With DFT-HSE06, we obtain for RbMgSbCl6 (space group P312) a calculated band gap of 4.3 eV.